DFT results

Calculations on carbon in an interstitial position in rhombohedral yttrium oxide fluoride with DFT (r2SCAN) (remark: this charge state isn't settled) yield a Q_Bader(C), q = -1 of -0.64 e, a Q_Bader(C), q = -2 of -1.13 e and a Q_Bader(C), q = -4 of -2.06 e.